First-principles data

crystal  symmetry  system  functional  net spin moment of the cell [μB]  largest spin moment on one atom [μB]
Mg2VBr6  P-31m  Zn substituting for Mg, 1 in 6  DFT-r2SCAN  9  2.668